1. rutile GeO₂(101) surface [P4₂/mnm], t_film = 9.7 Å: DFT-r2SCAN electron affinity (EA) 5.4 eV